Computed values

* the aqueous cleavage of the In-N bond of In(OH)F(H2O)-NHIn(OH)2(H2O) (a cluster model of InN) by H2O2 (keeping its O-O bond), 3 further explicit waters, etchant at 1 mol/L, a path on which the metal first binds the new group: ωB97M-V/SMD//B3LYP-D4 (remark: this method missed its lab check; includes the metal's uptake of water; the metal may hold too few waters; forms with a further bridge, which can be much lower, were left out) electronic energy of the reactant complex relative to the isolated reactants -118.3 kJ mol⁻¹, electronic energy of the In–O bond-forming first transition state with respect to the separated reactants -101.4 kJ mol⁻¹, electronic energy change from separated reactants to the intermediate in which the metal has gained a ligand other than water and the bond is still intact -110.8 kJ mol⁻¹, electronic energy of TS2 (In-N bond cleavage and H transfer) relative to the separated reactants -47.8 kJ mol⁻¹, product complex (PC) electronic energy relative to infinitely separated reactants -110.3 kJ mol⁻¹
* Si–O bond cleavage in SiF₃-OSiH₃ (a cluster model of SiO₂) by HF₂⁻ in aqueous solution, extra explicit waters: 6, etchant: 1 M, mechanism: associative: ωB97M-V/SMD//B3LYP-D4 (remark: this method missed its lab check) electronic energy of the reactant complex relative to the isolated reactants -23.9 kJ mol⁻¹, E_elec rel. to isolated reactants (TS1, Si-F formation/H transfer) -18.6 kJ mol⁻¹, first-intermediate (adduct) electronic energy relative to the free reactants -75.2 kJ mol⁻¹, ΔEel of the second saddle point vs. separated reactants, Si-F forms and H transfer -56.7 kJ mol⁻¹, relative electronic energy of the second intermediate (adduct, separated reactants set to zero) -104.5 kJ mol⁻¹, TS3 electronic energy (H transfer, vs. free reactants) -103.2 kJ mol⁻¹
* Al–N bond cleavage in AlCl₂(H₂O)-NH₂ (a cluster model of AlN) by H₃PO₄ in aqueous solution, 3 extra explicit H2O, [etchant] = 1 M, incoming ligand coordinates to the metal first: ωB97M-V/SMD//B3LYP-D4 (remark: this method missed its lab check; includes the metal's uptake of water; the metal may hold too few waters) electronic energy of the reactant complex relative to the isolated reactants -101.8 kJ mol⁻¹, electronic energy of the Al–O bond-forming first transition state with respect to the separated reactants -58.0 kJ mol⁻¹, electronic energy of the first intermediate (bond intact, new non-water ligand on the metal) relative to the separated reactants -77.7 kJ mol⁻¹, electronic energy of the second transition state (3 hydrogen transfers) with respect to the isolated reactants -71.0 kJ mol⁻¹, electronic energy of the second reaction intermediate referenced to the free reactants (before bond cleavage, metal bearing a new non-water ligand) -120.6 kJ mol⁻¹, electronic energy change from the separated reactants to the third transition state, in which the Al–N bond is cleaved and H is transferred -51.2 kJ mol⁻¹
* aqueous-phase rupture of the Ge–Si linkage in Ge(SiH₃)(OH)₂-SiH₃, a cluster mimicking SiGe, by a pair of HF molecules, microsolvated by 3 additional H2O, c(preassociated etchant) = 1 mol/L, direct path without an adduct: ωB97M-V/SMD//B3LYP-D4 (remark: this method missed its lab check) electronic energy of the reactant complex relative to the isolated reactants -48.4 kJ mol⁻¹
* the aqueous cleavage of the Si-O bond of Si-OH at a corner of the cage Si4O6, whose other corners bear H (a cluster model of SiO2) by water, 3 further explicit waters, in pure water, associative path: ωB97M-V/SMD//B3LYP-D4 (remark: this method missed its lab check) electronic energy of the reactant complex relative to the isolated reactants -37.8 kJ mol⁻¹, electronic energy of the Si–O bond-forming first transition state with respect to the separated reactants -17.9 kJ mol⁻¹, first-intermediate (adduct) electronic energy relative to the free reactants -27.8 kJ mol⁻¹, ΔE(TS2, H transfer) relative to separated reactants -11.9 kJ mol⁻¹, relative electronic energy of the second intermediate (adduct, separated reactants set to zero) -10.8 kJ mol⁻¹, TS3 electronic energy (H transfer, vs. free reactants) -11.6 kJ mol⁻¹
* the aqueous cleavage of the Si-O bond of Si(CH3)2(OH)-OSiH3 (a cluster model of a low-k organosilicate) by OH⁻ with N(CH3)4⁺, 3 further explicit waters, etchant at 1 mol/L, its parts already together, associative path: ωB97M-V/SMD//B3LYP-D4 (remark: this method missed its lab check) electronic energy of the reactant complex relative to the isolated reactants -74.5 kJ mol⁻¹, electronic energy of the Si–O bond-forming first transition state with respect to the separated reactants -14.0 kJ mol⁻¹, electronic energy of the adduct intermediate relative to the separated reactants -37.0 kJ mol⁻¹, ΔE_elec of the Si–O bond-breaking transition state TS2 vs. separated reactants -30.0 kJ mol⁻¹, product complex (PC) electronic energy relative to infinitely separated reactants -77.9 kJ mol⁻¹
* the aqueous cleavage of the Ti-O bond of TiF3-OSi(OH)3 (a cluster model of a silicate of Ti) by OH⁻, 3 further explicit waters, etchant at 1 mol/L, hydrolysis: ωB97M-V/SMD//B3LYP-D4 (remark: this method missed its lab check; includes the metal's uptake of water; the metal may hold too few waters; forms with a further bridge, which can be much lower, were left out) electronic energy of the reactant complex relative to the isolated reactants -191.6 kJ mol⁻¹, Eel(TS) − ΣE_el(isolated reactants) for Ti–O cleavage -172.4 kJ mol⁻¹, product complex (PC) electronic energy relative to infinitely separated reactants -180.1 kJ mol⁻¹
* the aqueous cleavage of the Ge-Ge bond of GeH2-Ge on an edge of a ten-atom cage cut from germanium and capped with H, as on a (100) face (a cluster model of germanium) by OH⁻, 3 further explicit waters, etchant at 1 mol/L, direct path with no adduct: ωB97M-V/SMD//B3LYP-D4 (remark: this method missed its lab check) electronic energy of the reactant complex relative to the isolated reactants -31.0 kJ mol⁻¹, electronic energy of the first transition state relative to the separated reactants (Ge-O forms, Ge-Ge breaks and H transfer) 16.7 kJ/mol, electronic energy of the post-cleavage intermediate (new group on the central atom) minus the sum of the electronic energies of the isolated reactants 2.4 kJ mol⁻¹, ΔE(TS2, H transfer) relative to separated reactants 59.9 kJ mol⁻¹, product complex (PC) electronic energy relative to infinitely separated reactants 2.6 kJ mol⁻¹
* Si-Si bond rupture of Si(OH)₂-Si under attack by HF₂⁻ (with NH₄⁺) in aqueous solution, on an edge of a ten-atom cage of silicon with H caps, as on a (100) face (cluster model), associative mechanism, 3 additional explicit waters, preformed etchant complex at 1 mol/L: ωB97M-V/SMD//B3LYP-D4 (remark: this method missed its lab check) electronic energy of the reactant complex relative to the isolated reactants -49.6 kJ mol⁻¹, electronic energy of the Si–F bond-forming first transition state with respect to the separated reactants -21.7 kJ mol⁻¹, first-intermediate (adduct) electronic energy relative to the free reactants -31.5 kJ mol⁻¹, relative electronic energy of TS2 (Si–Si scission, separated reactants = 0) -24.5 kJ mol⁻¹, relative electronic energy of the second intermediate (bond cleaved, new group at the center, separated reactants set to zero) -33.7 kJ mol⁻¹, electronic energy of TS3 (3 H transfers) relative to the separated reactants -15.8 kJ mol⁻¹
* aqueous Ge–Si oxidation reaction between H₂O₂ and the GeH₂(SiH₃)–SiH₃ molecular cluster model of SiGe, no further explicit waters, etchant at 1 mol/L, one-step oxidation: ωB97M-V/SMD//B3LYP-D4 (remark: this method missed its lab check) electronic energy of the reactant complex relative to the isolated reactants -14.0 kJ mol⁻¹, electronic energy of the transition state relative to the separated reactants (Ge-O forms, Si-O forms, Ge-Si breaks and O-O breaks) 114.9 kJ/mol, product complex (PC) electronic energy relative to infinitely separated reactants -448.7 kJ mol⁻¹
* acid hydrolysis of the Si–O bond in SiF₃-OGa(OH)₂(H₂O) (gallium silicate cluster model) with H₃O⁺ in aqueous solution, extra explicit waters: 3, etchant: 1 M, mechanism: associative: ωB97M-V/SMD//B3LYP-D4 (remark: this method missed its lab check; includes the metal's uptake of water; the metal may hold too few waters; forms with a further bridge, which can be much lower, were left out) electronic energy of the reactant complex relative to the isolated reactants -96.2 kJ mol⁻¹, electronic energy of the Si–O bond-forming first transition state with respect to the separated reactants -73.4 kJ mol⁻¹, first-intermediate (adduct) electronic energy relative to the free reactants -81.0 kJ mol⁻¹, ΔE(TS2, H transfer) relative to separated reactants -76.1 kJ mol⁻¹, relative electronic energy of the second intermediate (adduct, separated reactants set to zero) -107.1 kJ mol⁻¹, electronic energy of TS3 (2 H transfers) relative to the separated reactants -71.4 kJ mol⁻¹
* the aqueous cleavage of the Ge-Ge bond of Ge(OH)F2-GeH3 (a cluster model of germanium) by HF2⁻, 3 further explicit waters, etchant at 1 mol/L, associative path: ωB97M-V/SMD//B3LYP-D4 (remark: this method missed its lab check) electronic energy of the reactant complex relative to the isolated reactants -41.1 kJ mol⁻¹, first-intermediate (adduct) electronic energy relative to the free reactants -66.4 kJ mol⁻¹, electronic energy of the second transition state relative to the separated reactants (Ge-F forms and 3 H transfers) -26.8 kJ/mol, relative electronic energy of the second intermediate (adduct, separated reactants set to zero) -68.5 kJ mol⁻¹, electronic energy of the third transition state relative to the separated reactants (Ge-Ge breaks and H transfer) 62.8 kJ/mol, relative electronic energy of intermediate 3 (bond cleaved, new group bound to the central atom) vs. separated reactants 50.6 kJ mol⁻¹
* Si–O bond cleavage in Si(OH)₃-OSi(OH)₃ (a cluster model of SiO₂) by HF in aqueous solution, cluster-continuum, 1 added explicit waters, etchant at 1 M, addition–elimination via an adduct: ωB97M-V/SMD//B3LYP-D4 (remark: this method missed its lab check) electronic energy of the reactant complex relative to the isolated reactants -33.7 kJ mol⁻¹, E_elec rel. to isolated reactants (TS1, Si-F formation/H transfer) 7.6 kJ mol⁻¹, first-intermediate (adduct) electronic energy relative to the free reactants -22.6 kJ mol⁻¹, ΔE(TS2, H transfer) relative to separated reactants -22.1 kJ mol⁻¹, relative electronic energy of the second intermediate (adduct, separated reactants set to zero) -41.9 kJ mol⁻¹, electronic energy of TS3 (2 H transfers) relative to the separated reactants -6.0 kJ mol⁻¹
* aqueous cleavage of the Ge-Si bond of Ge(OH)-Si at a corner of a ten-atom cage cut from silicon and capped with H, as on a (111) face, with Si elsewhere (a cluster model of SiGe) by HF2⁻, 3 additional explicit water molecules, 1 M etchant, direct pathway without adduct formation: ωB97M-V/SMD//B3LYP-D4 (remark: this method missed its lab check) electronic energy of the reactant complex relative to the isolated reactants -43.8 kJ mol⁻¹, ΔE_elec of the TS relative to the reactant asymptote, Ge-F forms, Ge-Si breaks, 2 H transfers 104.1 kJ mol⁻¹, product complex (PC) electronic energy relative to infinitely separated reactants -33.8 kJ mol⁻¹
* reaction of H₃O⁺(aq) with the TiO₂ model cluster Ti(OH)F₂-OTi(OH)₃ that hydrolyzes the Ti–O bond, with 3 extra water molecules treated explicitly, 1 mol L⁻¹ etchant, via hydrolysis: ωB97M-V/SMD//B3LYP-D4 (remark: this method missed its lab check; includes the metal's uptake of water; the metal may hold too few waters; forms with a further bridge, which can be much lower, were left out) electronic energy of the reactant complex relative to the isolated reactants -122.1 kJ mol⁻¹, Eel(TS) − ΣE_el(isolated reactants) for Ti–O cleavage -60.9 kJ mol⁻¹, product complex (PC) electronic energy relative to infinitely separated reactants -77.9 kJ mol⁻¹
* aqueous-phase Hf–O bond scission in the cluster model Hf(OH)₃–OZr(OH)₃ of doped or mixed HfO₂, etchant OH⁻, with 3 extra water molecules treated explicitly, 1 mol L⁻¹ etchant, via hydrolysis: ωB97M-V/SMD//B3LYP-D4 (remark: this method missed its lab check; includes the metal's uptake of water; the metal may hold too few waters; forms with a further bridge, which can be much lower, were left out) electronic energy of the reactant complex relative to the isolated reactants -213.8 kJ mol⁻¹, Eel(TS) − ΣE_el(isolated reactants) for Hf–O cleavage -163.0 kJ mol⁻¹